First-principles data

According to DFT (r2SCAN), orthorhombic SrPd₃Sb (#74) has a mean interband ε″ (800–2500 nm) of 21.
At the DFT (r2SCAN) level, orthorhombic Zr₃NiS (#62) shows a mean interband ε″ (800–2500 nm) of 41.